DFT results

SbAs2 in C2/m by r2SCAN+rVV10 -> interband ε2 (3 eV) 27, interband ε2 (5 eV) 7.6
SrHf2Pt2 in I4/mmm by DFT (r2SCAN) -> interband ε2 (0.5 eV) 44, interband ε2 (0.75 eV) 39, interband ε2 (1 eV) 23, interband ε2 (1.25 eV) 19, interband ε2 (1.5 eV) 17, interband ε2 (2 eV) 9.6
Rb$_{4}$PbP$_{2}$Se$_{8}$ in Ibam by r2SCAN+rVV10 -> volume 31 Å³ per atom
TbNiGa in Pnma by DFT (r2SCAN) -> states at the Fermi level 0.59 per eV per atom
LaYMg$_{2}$ in P4/mmm by DFT (r2SCAN) -> field gradient Vzz (La) -5.55 ×10²¹ V/m², field gradient's asymmetry (La) 0.00, quadrupole coupling size (La) 27.6 MHz, highest NQR line (La) 5.92 MHz, field gradient Vzz (Y) 1.50 ×10²¹ V/m², field gradient's asymmetry (Y) 0.00
LaPt3 in R-3m by DFT (r2SCAN) -> calculated band gap with spin-orbit coupling 0.00 eV
LaMnAgSi2 in I-4m2 by DFT (r2SCAN) -> plasma frequency 3.46 eV, rms Fermi velocity 4.73 ×10⁵ m/s, resistivity times mean free path 22.3 ×10⁻¹⁶ Ω m², lowest plasma frequency 3.40 eV, highest plasma frequency 3.56 eV, resistivity times mean free path along best axis 18.1 ×10⁻¹⁶ Ω m²
Ti$_{3}$Co$_{2}$In in P4/mmm by DFT (r2SCAN) -> elastic constant (C11) 237 GPa, elastic constant (C12) 55.1 GPa, elastic constant (C13) 98.0 GPa, elastic constant (C33) 196 GPa, elastic constant (C44) 80.5 GPa, elastic constant (C66) 64.9 GPa
Ba$_{2}$TmReO$_{6}$ in Fm-3m by DFT (r2SCAN) -> interband ε2 (3 eV) 0.04, interband ε2 (5 eV) 4.1
Mn3Nb6O11 in P-3m1 by r2SCAN+U shifted to the HSE06 gap -> refractive index at 589 nm (across c) 3.17, refractive index at 589 nm (along c) 3.00
Fe4Pd5Au in P4/mmm by DFT (r2SCAN) -> sizes of spin moments (with spin-orbit coupling, Fe) 3.30 μB, sizes of spin moments (with spin-orbit coupling, Pd) 0.34 μB, net spin moment (with spin-orbit coupling) 14.33 μB per formula unit
TiMn$_{5}$Al$_{4}$ in P4/mmm by DFT (r2SCAN) -> field gradient Vzz (Ti) 1.84 ×10²¹ V/m², field gradient's asymmetry (Ti) 0.00, quadrupole coupling size (Ti) 11.0 MHz, highest NQR line (Ti) 2.36 MHz